Calculated properties

r2SCAN on HSE06 geometries predicts that the vacancy–Ti complex (V_{N}–Ti_{Si}) in beta-trisilicon tetranitride (charge -2, spin 1/2, on the N site with 3 Si at a mean 1.74 Å, about Cs symmetry) has a total spin population on the N atoms of 0.10 electrons, a total spin population on the Si atoms of 0.11 electrons and a total spin population on the Ti atoms of 0.78 electrons.
r2SCAN on HSE06 geometries predicts that a vacancy of N next to a vacancy of Si in Si2N2O in Cmc21 (charge 0, spin 1/2, about C1 symmetry) has a total spin population on the N atoms of 0.89 electrons, a total spin population on the O atoms of 0.10 electrons and a total spin population on the Si atoms of 0.01 electrons.